Calculated properties

## As₃GaIn₂ in P3m1, no. 156, lattice fixed to that of In₂GaP₃
LDA results
mean distance to the nearest neighbour: 2.434 Å
mean distance from the As site to its 4 nearest neighbours: 2.467 Å